Simulation summary

Compound  System  Method  Remark  Quadrupole coupling C_Q of ⁶⁷Zn [MHz]
amorphous InGaZnO4 with a low mass density of 4.75 g cm⁻³  Zn atom (bonded to 4 O; 3.56 Å from the defect) at interstitial H (charge -1; as H on metal; nearest metals Ga at 1.7 Å, In at 2.0 Å, In at 2.4 Å, In at 3.2 Å and Ga at 3.4 Å)  LAK on r2SCAN geometries  such values missed their lab check; a learned potential made the glass; usually not the lowest form at this charge  22.3